Calculated properties

compound & symmetry & case & method & remark & result \\
\hline
NbTaN(11$\bar{2}$0) slab & P3m1 & film 7.7 angstroms in thickness & SevenNet-0 (machine-learned potential) & - & specific surface energy 2.1 J m-2 \\
CuAu-type GaInAs$_2$ & - & neutral interstitial lithium atom ($\mathrm{Li_{i}}$), 32-atom supercell, elemental reference states & GGA-PBE & doubtful: it includes the strain energy of another functional's geometry & defect formation energy 0.1 eV \\